Calculated properties

In3P2As [I-4m2] was studied in MACE-MPA-0 (machine-learned potential), where its bulk elastic modulus equals 64 GPa. The (001) surface of B20 CoSi [P213] (6.6 Å film) was studied in PBEsol, where its WF equals 4.63 eV. Measurements on CoSi (P213) find a work function of 4.87 eV (polycrystal). The (100) face of Te8Se [C2] (11.1 Å thin film) was studied in HSE06@PBE, where its calculated direct gap Eg,dir equals 0.991 eV. Within PET-OMat-S (machine-learned potential), PtAl [P4/mmm] is found to have a formation energy per atom of -0.94 eV atom⁻¹. Experiment gives PtAl (P213) a formation enthalpy of -47.95 kcal/mol (298 K). Within PBEsol, Hf substituting for Bi in Li2NbBiO6 [R3] (1 in 4) is found to have a lattice parameter along the a axis of 5.330 Å, a c lattice constant of 14.24 Å, a doped-site bond distance d_avg, averaged over the 6 nearest neighbours of 2.076 Å and an atomic volume change ΔΩ/Ω0 of -0.960 %. Within PBE, the (100) face of TiSi (titanium monosilicide) [Cmmm] (7.3 Å thin film) is found to have an E_surf of 1.58 J/m^2. A nanosheet of 3R-zirconium dichloride (5L) was studied in PBE+D3(BJ) (remark: doubtful), where its conduction band minimum below the vacuum level equals 3.14 eV. The (100) face of Si3GeSn2 [Imm2] (4.1 Å slab, dangling bonds saturated with H) was studied in PBEsol, where its surface formation energy with respect to the bulk and H2 molecules equals 0.263 J/m^2. InSbSTe2 [R3m] was studied in HSE06@PBE, where its calculated direct gap Eg,dir equals 1.256 eV. The (11-20) face of TaSiC2 [R3m] (9.6 Å thin film) was studied in PBE, where its mean nearest-neighbour distance equals 1.916 Å, its vertical distance between the film's topmost and bottommost nuclei equals 8.210 Å and its closest atom–atom distance equals 1.810 Å. Al3AsP2O12 [C2] was studied in revPBE+D3(BJ) (remark: doubtful: it includes the strain energy of another functional's geometry), where its ΔH_mix relative to AlAsO4 (P3121) and AlPO4 (P3121) equals 0.898 meV per atom. Within r2SCAN, W2MoSi6 [C222] (remark: doubtful: so small a gap may close between the k-points) is found to have a calculated band gap of 0.03 eV.